* SiH2I_ads → SiH2_ads + I_ads on silicon-terminated Mo5Si3(110): rev-vdW-DF2 transition-state Si–I bond length for the bond being broken 2.79 Å, magnitude of the imaginary frequency at the transition state in the rigid-slab approximation 46 1/cm, Bader charge on the adsorbate in the transition state (net) -0.33 e, ZPE correction to Ea,fwd -0.02 eV
* cyclo[C(CH2CH3)(SiI)CHCHCHCH]* → cyclo[C(CH2CH3)(Si)CHCHCHCH]* + I* on Co/Si-terminated CoSi2(110): rev-vdW-DF2 transition-state Si–I bond length for the bond being broken 3.38 Å, magnitude of the imaginary frequency at the transition state in the rigid-slab approximation 28 1/cm, Bader charge on the adsorbate in the transition state (net) -0.06 e, ZPE correction to Ea,fwd -0.01 eV